Computed values

compound; space group; case; functional; remark; maximum zone-center phonon frequency (no LO-TO splitting) [1/cm]
Pb3SnNb2O9; P4/mmm; -; MACE-MPA-0 (machine-learned potential); without LO-TO splitting; 601
Zn2SeTe; No. 156; +0.75% equibiaxial strain in (11-20); PET-OMat-S (machine-learned potential); without LO-TO splitting; 191